Calculated properties

We ran r2SCAN on CrPa$_2$O$_8$ (P$\bar{1}$) and found that its volume is 14.9 Å³ per atom.
We ran r2SCAN on Th$_2$Rh$_{12}$As$_7$ (P$\bar{3}$) and found that its formation energy is -0.76 eV per atom.
When Ti$_3$Cu$_4$Sn$_4$ (I$\bar{4}$2m) (elements: metals) is calculated with r2SCAN, the energy of the cheapest swap of two unlike atoms is 1.95 eV.
When an interstitial F atom (F$_{i}$) in BeGeN$_2$ (Pna2$_1$) is calculated with r²SCAN, against HSE06's band edges, the defect's donor level, below the conduction-band bottom is 3.54 eV, the defect's acceptor level, above the valence-band top is 1.89 eV and the defect's deepest level, from the nearer band edge is 1.89 eV.